Computed values

## Cu12Pt3Rh [P4/mmm, #123]
HSE06 results
B0: 162 GPa